DFT results

| Formula | Space group | Method | Calculated band-gap energy [eV] |
|---|---|---|---|
| Al₇Co₅Pt₂ | P2/m | HSE06 | 0.0 |